Computed values

single Ni adatom on a free-standing 2H-MoS2 monolayer biaxially strained by −2% (compressive) | r2SCAN+rVV10 (remark: not checked against measurements) | binding energy of the free neutral atom to the sheet (positive if bound) 3.19 eV
adatom of Cl on free-standing monolayer ZrNCl (β) | r2SCAN+rVV10 (remark: not checked against measurements) | binding energy of the free neutral atom to the sheet (positive if bound) 0.27 eV
single Co adatom on a freestanding 1T-SnS2 monolayer | r2SCAN+rVV10 (remark: the adatom has sunk in, nearly as a split interstitial; not checked against measurements) | binding energy of the free neutral atom to the sheet (positive if bound) 4.00 eV
adsorbed chlorine atom on freestanding single-layer WS2 (2H phase) under a biaxial tensile strain of 2% | HSE06 (remark: not checked against measurements) | binding energy of the free neutral atom to the sheet (positive if bound) 0.52 eV